Simulation summary

According to r²SCAN, VAs2 (C2/m) has a shear modulus of 102 GPa and a Young's modulus of 242 GPa.